DFT results

## Ga4Al (space group P4/mmm)
r2SCAN results
interband part of Im ε(ω) at a photon energy of 0.5 eV: 98
interband part of Im ε(ω) at a photon energy of 0.75 eV: 89
interband part of Im ε(ω) at a photon energy of 1 eV: 68
interband part of Im ε(ω) at a photon energy of 1.25 eV: 50
interband part of Im ε(ω) at a photon energy of 1.5 eV: 43
interband part of Im ε(ω) at a photon energy of 2 eV: 17